compound & space group & functional & arithmetic mean of the Voigt and Reuss shear moduli [GPa] & Young's modulus (Voigt–Reuss–Hill average) [GPa] & polycrystalline Poisson's ratio ν (Hill average) & empirical Vickers hardness estimate [GPa] & polycrystalline longitudinal elastic wave velocity v$_l$ [km/s] & polycrystalline shear wave velocity [km/s] \\
\hline
Ga$_3$PAsSb & No. 8 & SevenNet-0 (machine-learned potential) & 21.55 & 56.84 & 0.319 & 3.254 & 4.044 & 2.086 \\